Calculated properties

Formula	Case	Functional	Remark	Result
α-cristobalite SiO2(101) with 4.9 single silanols per nm²	reaction O-H* + PO(OMe)3 → O-PO(OMe)2* + MeOH (first ligand exchange), 1.63 nm² cell	RPBE//r2SCAN+rVV10	not checked against measurements	reactant adsorption energy (negative if bound) -0.22 eV; overall reaction energy, from separated reactants to separated products -0.12 eV; reaction energy from separated reactants to separated products, best site found -0.13 eV; E(adsorbed products) − E(separated reactants), before desorption 0.09 eV; energy needed to release the adsorbed product into the gas phase -0.21 eV
(111) face of germanium capped with hydrogen atoms	reaction SiH2Cl2(g) + H* → SiH2Cl* + HCl(g) (exchange with a surface group; the two bonds swap partners) at a surface Ge atom, 1.25 nm² supercell	rev-vdW-DF2//r2SCAN+rVV10	not checked against measurements	reactant adsorption energy (negative if bound) -0.20 eV; overall reaction energy, from separated reactants to separated products 0.45 eV; E(adsorbed products) − E(separated reactants), before desorption 0.25 eV; energy needed to release the adsorbed product into the gas phase 0.20 eV
Si₀.₅Ge₀.₅(100)(2×1) with one F per dimer atom	etch step (*Ge)SiF3 + H(g) → *Ge• + SiHF3(g) (H• breaking the last Si-Ge back bond, from the Si side; once the site has reacted with 2 F2), starting geometry around one Si atom: Si-F bonds of 1.56, 1.59 and 1.59 Å, Si-Ge bond of 2.36 Å, in a cell of 1.22 nm²	rev-vdW-DF2//r2SCAN+rVV10	not checked against measurements; one random arrangement of the alloy	reactant adsorption energy before reaction (negative means binding) -0.06 eV; net reaction energy including product desorption, relative to the separated reactants -1.90 eV
hydrogen-passivated Si(100)-2×1 surface with one hydrogen atom on each dimer atom	etch step (*Si)2(*SiH)SnF + HF(g) → (*Si)(*SiH)SnF2 + *SiH (HF breaking the Sn-Si back bond; Sn in place of the reacting Si atom), cell area 1.18 nm²	rev-vdW-DF2//r2SCAN+rVV10	not checked against measurements	E_ads of the reactant (negative if bound) -0.59 eV; reaction energy from separated reactants to product -0.04 eV
fluorinated hexagonal wurtzite (P6_3mc) ZnO(101̄0) with 11.9 F/nm²	ligand transfer F* + SiCl2(CH3)2 → Cl* + SiFCl(CH3)2, which hands Cl to a top Zn atom (originally bonded to 4 F and 1 O), 1.34 nm² supercell	HSE06-D3(BJ)//r2SCAN+rVV10	not checked against measurements; the surface is metastable, as it has a lower form	reactant adsorption energy before reaction (negative means binding) -0.66 eV; net reaction energy including product desorption, relative to the separated reactants -1.02 eV; energy of the adsorbed products relative to the separated reactants, before desorption -1.49 eV; energy of the desorbed gaseous product relative to its adsorbed state 0.47 eV
β-Si3N4(0001) with 6.0 NH2 and 6.0 NH per nm²	reaction N-H* + SiH3(NMe2) → N-SiH3* + HNMe2 (first ligand exchange), 1.50 nm² cell	HSE06-D3(BJ)//r2SCAN+rVV10	not checked against measurements	E_ads before reaction (negative = bound) -0.43 eV; energy of the separated products relative to the separated reactants -0.42 eV; energy of reaction with all products still adsorbed, relative to the isolated reactants -0.69 eV; energy change on desorption of the product molecule (adsorbed → gas) 0.27 eV
m-HfO₂(001) surface hydroxylated with 7.6 bridge-bonded OH per nm²	reaction O-H* + SiMe3(NMe2) → O-SiMe3* + HNMe2 (first ligand exchange), 1.06 nm² supercell	r2SCAN+rVV10	not checked against measurements	reactant adsorption energy (negative if bound) -0.96 eV; overall reaction energy, from separated reactants to separated products -1.07 eV; E(adsorbed products) − E(separated reactants), before desorption -1.49 eV; energy needed to release the adsorbed product into the gas phase 0.42 eV